Calculated properties

formula & system & theory & remark & minimum energy thermochemically required for the reaction at 0 K [eV] \\
\hline
dipolar dissociation (DD) channel e⁻ + WF4(OH) → F⁻ + [WF3(OH)]⁺ + e⁻ (gas phase) & - & ωB97M-V//ωB97X-D3(BJ) & not checked against measurements & 9.80 \\
gas-phase dissociative electron attachment e⁻ + SiHMe → SiH⁻ + CH3 & - & CCSD(T)//ωB97X-D3(BJ) & not checked against measurements & 1.86 \\
gas-phase dissociative electron attachment e⁻ + RuEt(CO) → Ru(CO)⁻ + C2H5 & - & ωB97M-V//ωB97X-D3(BJ) & not checked against measurements & 1.50 \\
reaction AsH2(OH)(g) + e⁻ → AsH2(g) + OH⁺(g) + 2e⁻ & - & B2GP-PLYP-D3(BJ)//ωB97X-D3(BJ) & not checked against measurements & 16.16 \\
the gas-phase dissociative electron attachment e⁻ + AlCl2(Me-amd) → AlCl(Me-amd) + Cl⁻ & Me-amd: N,N'-dimethylacetamidinato & PBE0-D3(BJ)//ωB97X-D3(BJ) & not checked against measurements & 1.70 \\
dissociative electron attachment to gas-phase PO(OH) producing PO⁻ and OH & - & ωB97M-V//ωB97X-D3(BJ) & not checked against measurements & 3.75 \\
the gas-phase dissociative ionization e⁻ + iBu → C3H6⁺ + CH3 + 2 e⁻ & parent molecule: isobutyl radical & ωB97M-V//ωB97X-D3(BJ) & not checked against measurements & 10.36 \\
electron-impact fragmentation of MoBr2(CO) gas into the anion MoBr2⁻ and the cation CO⁺ & - & r2SCAN-D4//ωB97X-D3(BJ) & not checked against measurements & 12.63 \\
gas-phase dissociative electron attachment e⁻ + PCl2(OiPr) → PCl(OiPr)⁻ + Cl & - & B2GP-PLYP-D3(BJ)//ωB97X-D3(BJ) & not checked against measurements & 2.50 \\
the gas-phase dissociative ionization e⁻ + RuMe(CO) → Ru(CO) + CH3⁺ + 2 e⁻ & - & PBE0-D3(BJ)//ωB97X-D3(BJ) & not checked against measurements & 12.27 \\
gas-phase ion-pair formation e⁻ + ZnMe(SiH3) → Zn(SiH3)⁺ + CH3⁻ + e⁻ & - & r2SCAN-D4//ωB97X-D3(BJ) & not checked against measurements & 9.99 \\
ionizing electron–In(OH)3 collision in the gas phase that yields the In(OH)2 cation, a neutral OH fragment and 2 free electrons & - & r2SCAN-D4//ωB97X-D3(BJ) & not checked against measurements & 11.12 \\
the gas-phase dissociative electron attachment e⁻ + InH3(NHMe2) → InH2(NHMe2) + H⁻ & - & CCSD(T)//ωB97X-D3(BJ) & not checked against measurements & 2.47 \\
gas-phase dissociative ionization e⁻ + thd → (CH3)3CCCHC(O)C(CH3)3⁺ + O + 2 e⁻ & parent molecule: the neutral radical of the 2,2,6,6-tetramethyl-3,5-heptanedionato ligand & r2SCAN-D4//ωB97X-D3(BJ) & not checked against measurements & 12.24 \\
gas-phase dissociative ionization e⁻ + SiMe(NHMe) → Si(NHMe) + CH3⁺ + 2 e⁻ & - & B2GP-PLYP-D3(BJ)//ωB97X-D3(BJ) & not checked against measurements & 12.80 \\
dissociative electron attachment to gas-phase GeF(OH) producing GeF⁻ and OH & - & B2GP-PLYP-D3(BJ)//ωB97X-D3(BJ) & not checked against measurements & 3.70 \\
dissociative (e,2e) reaction of gas-phase AsOCl2 leading to neutral AsCl2 and the O⁺ ion & - & B2GP-PLYP-D3(BJ)//ωB97X-D3(BJ) & not checked against measurements & 16.78 \\
the gas-phase dissociative ionization e⁻ + MoCp(CO)2(NO) → MoCp(CO)(NO)⁺ + CO + 2 e⁻ & - & PBE0-D3(BJ)//ωB97X-D3(BJ) & not checked against measurements; the double hybrid and the other functionals disagree & 9.33 \\
the gas-phase dissociative electron attachment e⁻ + HfCpH3 → HfH3⁻ + Cp & - & CCSD(T)//ωB97X-D3(BJ) & not checked against measurements; a ground state's spin is unsure; spin-contaminated & 4.39 \\
gas-phase dissociative electron attachment e⁻ + TeMeCl → TeCl + CH3⁻ & - & B2GP-PLYP-D3(BJ)//ωB97X-D3(BJ) & not checked against measurements & 2.22 \\
gas-phase ion-pair formation e⁻ + C6H6 → Ph⁺ + H⁻ + e⁻ & parent molecule: benzene & CCSD(T)//ωB97X-D3(BJ) & not checked against measurements & 12.31 \\
gas-phase dissociative electron attachment e⁻ + AlCl(OEt) → AlCl + OEt⁻ & - & PBE0-D3(BJ)//ωB97X-D3(BJ) & not checked against measurements & 1.27 \\
gas-phase negative ion formation via e⁻ + CH3Cl → CH2Cl + H⁻ & - & r2SCAN-D4//ωB97X-D3(BJ) & not checked against measurements & 3.29 \\
gas-phase negative ion formation via e⁻ + CBr3 → CBr2 + Br⁻ & - & CCSD(T)//ωB97X-D3(BJ) & not checked against measurements & -1.04 \\
the gas-phase dissociative electron attachment e⁻ + SnOCl → SnO + Cl⁻ & - & B2GP-PLYP-D3(BJ)//ωB97X-D3(BJ) & not checked against measurements & -1.87 \\
the gas-phase dissociative electron attachment e⁻ + HfCl3(NMe2) → HfCl3 + NMe2⁻ & - & CCSD(T)//ωB97X-D3(BJ) & not checked against measurements & 3.76 \\
gas-phase ion-pair formation e⁻ + SbCl2(SMe) → SbCl2⁺ + SMe⁻ + e⁻ & - & CCSD(T)//ωB97X-D3(BJ) & not checked against measurements & 9.01 \\
gas-phase ion-pair formation e⁻ + ZnH(NMe2) → ZnH⁺ + NMe2⁻ + e⁻ & - & CCSD(T)//ωB97X-D3(BJ) & not checked against measurements & 10.51 \\
gas-phase EI fragmentation BCl(OH) + e⁻ → [B(OH)]⁺ + Cl + 2e⁻ & - & B2GP-PLYP-D3(BJ)//ωB97X-D3(BJ) & not checked against measurements & 12.68 \\
gas-phase EI fragmentation NbFCl3 + e⁻ → [NbFCl2]⁺ + Cl + 2e⁻ & - & B2GP-PLYP-D3(BJ)//ωB97X-D3(BJ) & not checked against measurements & 12.22 \\
the gas-phase ion-pair formation e⁻ + Si(NH2)4 → Si(NH2)3⁺ + NH2⁻ + e⁻ & - & ωB97M-V//ωB97X-D3(BJ) & not checked against measurements & 9.48 \\
gas-phase ion-pair formation e⁻ + TaCl5(SMe2) → TaCl4(SMe2)⁺ + Cl⁻ + e⁻ & - & B2GP-PLYP-D3(BJ)//ωB97X-D3(BJ) & not checked against measurements & 6.72 \\